First-principles data

With r2SCAN with a full core hole, we obtain for an O atom (of a hydroxyl; neighbours In at 2.18 Å (which has 5 O), In at 2.20 Å (6 O); H at 0.970 Å; 0.97 Å from the defect) at interstitial H (charge +1; as a hydroxyl; nearest metals In at 2.6 Å, In at 2.6 Å, Ga at 2.8 Å, Zn at 3.4 Å and In at 3.5 Å) in amorphous InGaZnO4 of low density (4.75 g/cm³) (remark: such values missed their lab check; a learned potential made the glass) a shift of the onset of the O K-edge absorption (relative to the same atom without the defect) of 2.36 eV and a shift of the centroid of the O K-edge absorption (relative to the same atom without the defect) of 1.36 eV.